First-principles data

RPBE predicts that Ni vacancy diffusion along the Σ3(111)[11̄0] symmetric tilt grain boundary in CsCl-type NiAl (remark: not checked against measurements) has a segregation energy from the same defect in bulk NiAl (negative if bound) of -0.19 eV.